| Crystal | Case | Functional | Average Z*_Born(Tm) [e] | Average Z*_Born(Hf) [e] | Average Z*_Born(Zr) [e] | Average Z*_Born(O) [e] |
|---|---|---|---|---|---|---|
| thulium-doped Hf₀.₅Zr₀.₅O₂, monoclinic P21/c polymorph, 6.25% cation-site substitution, 1.56% of O sites vacant as compensation | fully relaxed, single Hf₁₅Zr₁₅Tm₂O₆₃ SQS | r2SCAN+rVV10 | 3.86 | 5.13 | 5.22 | -2.59 |